Computed values

[PBEsol] CdCN2 in R-3m, Pb_Cd, 1/13 substitution: substitutional energy = 0.4 eV
[PBEsol] Zn2Pt7Ca3 in C2/m, Cd_Zn, 1/6 substitution: substitutional energy = 0.8 eV
[r2SCAN+rVV10] scheelite-type VScO4, Ta_V, 1/8 substitution: substitutional energy = -1.6 eV
[vdW-DF-C09] A15 AuV3, Y_Au, 1/8 substitution (remark: doubtful: it includes the strain energy of another functional's geometry): substitutional energy = 2.6 eV